rutile zinc(II) fluoride in P4$_2$/mnm, #136 by RPBE//rev-vdW-DF2 (remark: not checked against measurements) => harmonic enthalpy of formation at 298 K (from solid Zn and F2 gas at 1 bar) -2.183 eV/atom